First-principles data

| Formula | Space group | Case | Functional | Remark | ΔE$_f$ [eV] |
|---|---|---|---|---|---|
| ordered ZrSnS$_{1.5}$Se$_{2.5}$ | P1, No. 1 | neutral vacant Zr site (next to 2 S and 4 Se), 24 atoms per supercell, pure elements as reference | PET-MAD-S 1.6+D3(BJ) (machine-learned potential) | - | 7.39 |
| LaAu$_2$ | Imma, No. 74 | neutral interstitial H atom, 24-atom supercell, La-rich conditions | DFT-PBE | - | 0.18 |
| ordered Hf$_{0.5}$Ti$_{0.5}$N | P2/m, No. 10 | neutral vacant Ti site (site 2 of 2), 24 atoms per supercell, pure elements as reference | PET-MAD-S 1.6 (machine-learned potential) | - | 2.36 |
| Nb2Si3C5 | Cm | neutral Si vacancy (site 1 of 2), 30-atom cell, from the pure elements | PET-OMat-S (machine-learned potential) | - | 3.23 |
| spinel MgIn2O4 | Fd-3m | neutral In vacancy, 28-atom cell, from the pure elements | DFT-PBE | - | 7.89 |
| fcc Co | - | neutral native Co interstitial, 27 atoms per supercell, pure elements as reference | PET-OMat-S (machine-learned potential) | - | 4.60 |
| HgAlInS2Se2 | C2 | neutral Hg vacancy, 35-atom cell, from the pure elements | DFT (LDA) | doubtful: it includes the strain energy of another functional's geometry | 3.07 |
| ordered Sn$_{0.8}$Ge$_{0.2}$S$_{0.6}$Te$_{0.4}$ | Cm, No. 8 | neutral vacant Sn site (site 3 of 4), 30 atoms per supercell, pure elements as reference | MACE-MPA-0 (machine-learned potential) | - | 0.09 |
| ordered PbS$_{0.25}$Se$_{0.25}$Te$_{0.5}$ | P$\bar{1}$, No. 2 | neutral S on the Se site, 32 atoms per supercell, pure elements as reference | PET-OMAD-S (machine-learned potential) | - | 0.02 |
| In5NAs4 | Cm | neutral As vacancy (site 3 of 4), 30-atom cell, from the pure elements | DFT-PBE | - | 1.87 |
| Hg$_3$Zn$_3$SeTe$_5$ | P3m1, No. 156 | neutral interstitial H atom, 36 atoms per supercell, pure elements as reference | WC | doubtful: it includes the strain energy of another functional's geometry | 1.44 |
| α-Li$_2$O | - | neutral vacant O site, 48-atom supercell, Li-rich conditions | optB88-vdW | - | 1.09 |
| NiTi$_2$ | Fm$\bar{3}$m, No. 225 | neutral Ti on the Ni site, 24-atom supercell, Ti-rich conditions | DFT-PBE | - | 2.69 |
| ordered GaSe$_{0.5}$S$_{0.5}$ | P$\bar{6}$m2, No. 187 | neutral S on the Se site, 72 atoms per supercell, pure elements as reference | DFT (LDA) | doubtful: it includes the strain energy of another functional's geometry | -0.35 |
| GaAlPSb | P3m1 | neutral Sb-on-P antisite, 36-atom cell, from the pure elements | DFT-PBEsol | - | 0.40 |
| ordered BaI$_{0.25}$Cl$_{1.75}$ | Pm, No. 6 | neutral interstitial H atom, 24 atoms per supercell, pure elements as reference | PBE+D3 | doubtful: it includes the strain energy of another functional's geometry | 2.34 |
| Ta$_2$O$_5$ | Cmmm, No. 65 | neutral vacant O site (site 1 of 3), 28-atom supercell, Ta-rich conditions | DFT-PBEsol | - | 1.91 |
| LuGa3 | Pm-3m | neutral Ga-on-Lu antisite, 32-atom cell, Ga-rich | DFT (r2SCAN) | - | 1.35 |
| B2 IrAl | Pm$\bar{3}$m, No. 221 | neutral Al on the Ir site, 64-atom supercell, Al-rich conditions | DFT-PBE | doubtful: it includes the strain energy of another functional's geometry | 0.27 |
| Ga$_5$BAs$_6$ | Pmm2, No. 25 | neutral vacant Ga site (site 1 of 3), 24 atoms per supercell, pure elements as reference | PET-MAD-S 1.6 (machine-learned potential) | - | 3.38 |
| cubic BaHfS$_3$ | - | neutral Hf on the Ba site, 40 atoms per supercell, pure elements as reference | rev-vdW-DF2 | doubtful: it includes the strain energy of another functional's geometry | 7.27 |
| A15 Nb$_3$Sn | - | neutral Sn on the Nb site, 32-atom supercell, Sn-rich conditions | DFT (r2SCAN) | doubtful: it includes the strain energy of another functional's geometry | 0.24 |
| Ba$_3$AlAs$_3$ | Cmce, No. 64 | neutral interstitial Cu atom, 28 atoms per supercell, pure elements as reference | MACE-MPA-0 (machine-learned potential) | - | 0.98 |
| ordered Ge$_{0.25}$Si$_{0.75}$ | Cmcm, No. 63 | neutral native Si interstitial, 32-atom supercell, Si-rich conditions | DFT-PBEsol | doubtful | 3.06 |
| cubic BAs | F-43m | neutral B-on-As antisite, 54-atom cell, B-rich | PET-MAD-S 1.6 (machine-learned potential) | - | 2.15 |
| BaLiAgGeSe$_4$ | I$\bar{4}$, No. 82 | neutral vacant Li site, 32 atoms per supercell, pure elements as reference | DFT-PBE | doubtful: it includes the strain energy of another functional's geometry | 2.17 |
| IrPtAl2 | P4/mmm | neutral Al-on-Pt antisite, 32-atom cell, from the pure elements | r²SCAN+rVV10 | doubtful: it includes the strain energy of another functional's geometry | 1.94 |
| ordered In$_{0.6}$Ga$_{0.4}$As$_{0.6}$Sb$_{0.4}$ | Cm, No. 8 | neutral vacant In site (next to 1 As and 3 Sb), 30 atoms per supercell, pure elements as reference | DFT (r2SCAN) | - | 1.98 |
| Co$_3$NiSi$_8$ | I4/mmm, No. 139 | neutral Si on the Co site (site 2 of 2), 24 atoms per supercell, pure elements as reference | DFT (r2SCAN) | doubtful: it includes the strain energy of another functional's geometry | 2.95 |
| Hf$_3$TaTi$_4$Si$_8$ | Pm, No. 6 | neutral native Ta interstitial, 32 atoms per supercell, pure elements as reference | DFT-PBEsol | - | 5.08 |
| half-Heusler NiMnSb | F-43m | neutral Ni vacancy, 24-atom cell, from the pure elements | DFT-PBE | - | 1.15 |
| Rb$_2$K$_3$Ba$_3$ | Pmma, No. 51 | neutral Ba on the K site (next to 3 Ba, 7 K and 4 Rb), 32 atoms per supercell, pure elements as reference | DFT-PBEsol | - | 0.27 |